DFT results

1. L12 Pd3Sn: r2SCAN+rVV10 energy of formation -0.53 eV per atom